PBEsol (partly with r2SCAN force constants) + T-matrix and Boltzmann transport gives Ni in an interstitial position in 4H-silicon carbide (4H polytype, neutral, averaged over directions) (remark: the same calculation in r2SCAN missed its lab check; rough, as it's largely extrapolated to long waves; from a small supercell, whose images affect the defect strongly) a lattice thermal conductivity at 300 K (1e21 defects/cm³) of 72.3 W/(m K).
DD-RSH-CAM gives interstitial Fe in HfO2 (P42/nmc) (remark: a lower state may be missing; less sure for a partly filled d or f shell; this method missed its lab check) a transition level above valence band (+1/0) of 6.86 eV and a transition level below conduction band (+1/0) of 0.46 eV.
ωB97M-V/SMD//B3LYP-D4 predicts that the aqueous cleavage of the Si-C bond of Si(OH)3-CH2SiH3 (a cluster model of SiC or SiCO) by OH⁻ (3 further explicit waters, etchant at 1 mol/L, associative path) (remark: this method missed its lab check) has a gas-phase electronic part of the Gibbs energy barrier at 25 °C of 57.0 kJ/mol, a continuum solvation part of the Gibbs energy barrier at 25 °C of 43.8 kJ/mol, a zero-point part of the Gibbs energy barrier at 25 °C of -4.8 kJ/mol, a thermal enthalpy part of the Gibbs energy barrier at 25 °C of -0.3 kJ/mol and an entropic (-TΔS) part of the Gibbs energy barrier at 25 °C of 0.8 kJ/mol.
ωB97M-V/SMD//B3LYP-D4 gives the aqueous cleavage of the Si-Ge bond of SiH2(OH)-Ge(GeH3)3 (a cluster model of SiGe) by water (3 further explicit waters, in pure water, direct path with no adduct) (remark: this method missed its lab check) an electronic energy of the reactant complex relative to the separated reactants of -40.3 kJ/mol, an electronic energy of the first transition state relative to the separated reactants (Si-O forms, Si-Ge breaks and H transfer) of 27.6 kJ/mol, an electronic energy of the intermediate relative to the separated reactants (with the bond broken and a new group on the center) of -9.2 kJ/mol, an electronic energy of the second transition state relative to the separated reactants (H transfer) of 5.3 kJ/mol and an electronic energy of the product complex relative to the separated reactants of -110.4 kJ/mol.
HSE06 on r2SCAN geometries predicts that a Ga atom (bonded to 4 O; 2.75 Å from the defect) at an O vacancy holding one H (charge -1; as H on metal; the missing O was bonded to 3 In and 1 Ga; nearest metals In at 2.0 Å, Ga at 2.1 Å, In at 2.2 Å, In at 2.4 Å and Ga at 3.2 Å) in amorphous In-Ga oxide (In:Ga = 1:1) (remark: such values missed their lab check; a learned potential made the glass; it may ionize in a larger cell; metals trap two of the electrons, and in HSE06 such forms are almost never as stable as charge +1) has a quadrupole coupling C_Q of ⁷¹Ga of 8.5 MHz.
PBE0-D3(BJ)//ωB97X-D3(BJ) predicts that the gas-phase dissociation Se(NHMe)2 → Se(NHMe) + NHMe (remark: not checked against measurements) has a bond dissociation energy at 0 K of 2.01 eV.
CCSD(T)//PBE0-D3(BJ) predicts that the gas-phase reaction TiBr4 + H2 → TiHBr3 + HBr (remark: not checked against measurements) has a reaction enthalpy at 298 K of 168.9 kJ/mol.
TASK predicts that orthorhombic V₂B₃ (Cmcm) (remark: not checked against measurements) has a ballistic conductance per area (across the (111) plane) of 0.764 ×10¹⁵ S/m² and a ballistic conductance per area (mean over all planes) of 0.739 ×10¹⁵ S/m².
HSE06 gives an As vacancy near the interface of Al₂O₃ on cation-terminated In₀.₅Ga₀.₅As(001) (7.9 Å into the In0.5Ga0.5As from interface 2, the lower cation-terminated (001) face of In0.5Ga0.5As against Al2O3, at a site bonded to 2 Ga + 2 In) (remark: one site in one model; one charge is only metastable; the defect moves or rebonds away from this site; not converged with the cell's size; this method missed its lab check) a transition level above valence band of In0.5Ga0.5As (-1/-3) of 1.05 eV, a transition level below conduction band of In0.5Ga0.5As (-1/-3) of -0.53 eV, a transition level above valence band of amorphous Al2O3 (-1/-3) of 2.94 eV and a transition level below conduction band of amorphous Al2O3 (-1/-3) of 2.50 eV.
ωB97M-V//r2SCAN+rVV10 predicts that the reaction O-H* + PH3 → O-PH2* + H2 on amorphous Al2O3 with 7.2 OH per nm² (1.11 nm² cell) (remark: not checked against measurements; one patch of a glass that a learned potential made; other bonds change too; the slab has a lower form) has a reaction energy (from the separated reactants to the adsorbed products) of -0.18 eV, a reaction energy (from the separated reactants to the separated products) of -0.10 eV and a desorption energy of the gaseous product of 0.07 eV.
ωB97X-D3(BJ) gives gaseous CuCp⁺ (doublet, cation of: (cyclopentadienyl)copper) a zero-point energy of 2.190 eV.
RPBE//rev-vdW-DF2 gives CH₂C(O)CHCHCHCHCH(ads) → CH₂C(O)CHCHCH(ads) + C₂H₂(ads) on Mo(110) an activation barrier from the adsorbed reactant of 0.88 eV.
ωB97M-V//ωB97X-D3(BJ) predicts that the gas-phase dissociative ionization e⁻ + ZrI → Zr + I⁺ + 2 e⁻ (remark: not checked against measurements; includes a large, rough spin-orbit shift; a ground state's spin is unsure; an atom's spin-orbit lowering may be too small) has a thermochemical threshold energy at 0 K of 13.44 eV.
r2SCAN + Boltzmann transport with electron-phonon scattering predicts that half-Heusler PdMgSb (F-43m) (remark: this method missed its lab check) has a phonon-limited resistivity at 295 K of 10.3 μΩ cm and an electron mean free path at 295 K, as ρλ over the phonon-limited resistivity of 11.1 nm.
r2SCAN + SOC + Boltzmann transport with a constant mean free path gives orthorhombic WYC₂ (Pnma) (r2SCAN structure, axes b < a < c) (remark: the same calculation in r2SCAN missed its lab check; the mean Hall coefficient's sign depends on the scattering that is assumed; so anisotropic that a polycrystal's value can lie far from the mean) an apparent carrier density from the size of the mean Hall coefficient at 295 K of 2.82 ×10²² cm⁻³ and a Hall mobility at 295 K per nm of mean free path of 0.969 cm²/(V s).
ωB97M-V//PBE0-D3(BJ) predicts that the gas-phase reaction InH2(nPr) → InH3 + propene (remark: not checked against measurements) has an activation enthalpy at 298 K (one step) of 135.4 kJ/mol, a Gibbs energy of activation at 298 K and 1 bar (one step) of 140 kJ/mol, a Gibbs energy of activation at 500 K and 1 bar (one step) of 142 kJ/mol and a Gibbs energy of activation at 700 K and 1 bar (one step) of 144 kJ/mol.
r2SCAN predicts that an O atom (of a hydroxyl; neighbours In at 2.17 Å (which has 6 O), In at 2.19 Å (3 O); H at 1.048 Å; 1.05 Å from the defect) at interstitial H (charge -1; as a hydroxyl; nearest metals Ga at 2.2 Å, In at 2.6 Å, In at 2.6 Å, Zn at 2.9 Å and In at 3.4 Å) in melt-quenched amorphous InGaZnO₄ (quench rate 270 K/ps) (remark: such values missed their lab check; a learned potential made the glass; it may ionize in a larger cell; metals trap two of the electrons, and in HSE06 such forms are almost never as stable as charge +1) has a quadrupole coupling C_Q of ¹⁷O of 3.46 MHz and a field-gradient asymmetry η of 0.71.
r2SCAN with HSE06 band edges predicts that Co in an interstitial position in zinc blende aluminum phosphide (F-43m) (remark: a lower state may be missing) has a zero phonon line (hole capture at charge 0) of 1.74 eV, a relaxation energy (hole capture at charge 0) of 0.32 eV and an emission width at 300 K (hole capture at charge 0) of 0.32 eV.
HSE06 predicts that Mg and Ti co-doped wurtzite GaN (12.5% and 12.5% of cation sites, respectively) (stress-free, one quasi-random Ga36Mg6Ti6N48 cell) (remark: this method missed its lab check) has a calculated band gap (counting any defect levels) of 2.8 eV.
r2SCAN+rVV10 gives a free-standing (100) film of 6 cation layers cut from body-centred tetragonal (P42/mnm) GaN (indexed on a 5.5 × 5.5 × 3.2 Å cell, 2×1 cell, with 2 HF taken up on each face per 35 Å² cell) (remark: not checked against measurements) a mean bond length in cation layer 1 (counted from the surface, mean of both faces) of 1.925 Å, a mean bond length in cation layer 2 (counted from the surface, mean of both faces) of 1.947 Å and a mean bond length in cation layer 3 (counted from the surface, mean of both faces) of 1.946 Å.
RPBE on r2SCAN geometries predicts that an additional molybdenum atom in the amorphous Ti₄₂C₁₇N₄₁ matrix (relaxed from the largest voids, mean over sites) (remark: the same calculation in r2SCAN missed its lab check; a learned potential made the glass; single hops understate the barrier to diffusion) has a barrier of the easiest single hop of 1.13 eV and a solution energy at the easiest hop's saddle (against bulk Mo) of 1.97 eV.
r2SCAN gives Y-site Hf in bixbyite yttrium oxide (charge +1, on the Y site with 6 O at 2.25 to 2.33 Å, atom: O with 1 Hf at 2.09 Å and 3 Y at 2.32 to 2.39 Å, 2.1 Å from the defect) a Bader charge of O (ground state) of -1.43 e and a change in the Bader charge of O (from the perfect crystal) of 0.04 e.
r2SCAN+rVV10//rev-vdW-DF2 predicts that *SiBr₃I → *SiBr₃ + *I on Mo₃Si(110) (Si-terminated) (remark: not checked against measurements) has a reaction energy (each species adsorbed separately) of -1.56 eV.
RPBE-D3//r2SCAN+rVV10 gives adsorbed F₂ on an unsupported MoS₂ monolayer (coverage 0.72 per nm², intact) (remark: not checked against measurements; at best metastable, as a reacted form is lower in r2SCAN+rVV10) an adsorption energy (negative if bound) of -0.07 eV.